DFT-HSE06 run on Ta2NbWGe2Si6 (I4mm) (remark: doubtful) finished: ΔH_mix relative to TaWGeSi3 (P4mm) and TaNbGeSi3 (P4mm) = -2.249 meV/atom